Computed values

Within PET-OMAD-S (machine-learned potential), TaRhPt (Imm2) is found to have a formation energy of -0.62 eV/atom. Ti$_{6}$InSb$_{2}$ (P$\bar{6}$2m) was studied in DFT-r2SCAN, where its formation energy equals -0.36 eV/atom. Hg$_{5}$SeTe$_{4}$ (I$\bar{4}$m2) was studied in DFT (LDA) (remark: doubtful: it includes the strain energy of another functional's geometry), where its formation energy equals -0.10 eV/atom. Within DFT-HSE06, BiAlO2S (P4mm) (remark: doubtful: it includes the strain energy of another functional's geometry) is found to have a formation energy of -1.68 eV/atom. PtRuNi$_{2}$Si$_{2}$ (P4mm) was studied in DFT-HSE06, where its formation energy equals -0.63 eV/atom. Within DFT-PBEsol, SrCaPt$_{2}$Ge$_{2}$Si$_{4}$ (Amm2) is found to have a formation energy of -0.69 eV/atom. SrMgZn$_{2}$Ge$_{2}$ (P$\bar{3}$m1) was studied in DFT (LDA) (remark: doubtful: it includes the strain energy of another functional's geometry), where its formation energy equals -0.35 eV/atom. TiSeTe (C2/m) was studied in r2SCAN+rVV10+SOC (remark: doubtful: it includes the strain energy of another functional's geometry), where its formation energy equals -1.08 eV/atom. LaCuTe (P-6m2) was studied in SG4, where its formation energy equals -0.84 eV/atom. Within MACE-MPA-0 (machine-learned potential), rhombohedral SrCaC2O6 (#148) is found to have a formation energy of -2.45 eV/atom. SrIn2O4 (Pnma) was studied in DFT-r2SCAN, where its formation energy equals -2.24 eV/atom. Within DFT-HSE06, ZnBiP (I212121) is found to have a formation energy of 0.00 eV/atom.